DFT results

According to optB88-vdW//r2SCAN+rVV10, the reaction [C6H6O3P]* + Ru(tmm)(CO)3 → [C6H6O3P]Ru(tmm)(CO)2* + CO (Ru(tmm)(CO)3 = tricarbonyl(trimethylenemethane)ruthenium) at a full inhibitor layer of phenylphosphonic acid (bound by PhPO3H2 → PC6H6O3* + ½ H2; 4.5 per nm²), less one molecule per cell, on clean TiN(100) (1.78 nm² cell) (remark: not checked against measurements) has a ΔE, separated reactants → adsorbed products of 1.98 eV and a net reaction energy with reactants and products at infinite separation of 1.99 eV. According to r2SCAN+rVV10, tris(acetylacetonato)ruthenium adsorbed on a full inhibitor layer of acetic acid (bound by AcOH → C2H3O2* + ½ H2; 7.6 per nm²), less one molecule per cell, on Ru(0001) (clean surface) (1.57 nm² cell) (remark: not checked against measurements) has an energy change on adsorption of the intact molecule (negative if bound) of -1.12 eV. At the r2SCAN+rVV10 level, a full inhibitor layer of butanethiol (bound by BuSH + OH* → C4H9S* + H2O) on OH-covered m-HfO2(-111) (terminal hydroxyls: 2.3 nm⁻², bridging hydroxyls: 2.3 nm⁻²) (1.31 nm² cell, 3.8 molecules per nm²) (remark: the full layer is unfavourable at 200 °C and 100 Pa) shows a diameter of the largest gap after removing the most weakly bound molecule of 2.8 Å, a fractional coverage based on van der Waals radii of 0.94, a diameter of the largest pinhole in the layer of 2.1 Å and an average height of each molecule's highest atom above the surface of 4.6 Å. According to optB88-vdW//r2SCAN+rVV10, the reaction Ru(PhEt)(Et-chd) → Ru(PhEt)* + Et-chd (with further changes of bonds; Ru(PhEt)(Et-chd) = (1-ethyl-1,4-cyclohexadiene)(ethylbenzene)ruthenium) on hydroxylated SiO2(101) in the α-cristobalite phase with 4.9 single (Q³) silanol sites per nm² (1.63 nm² cell) (remark: not checked against measurements) has an energy of the separated products relative to the separated reactants, with surface annealing of 0.32 eV.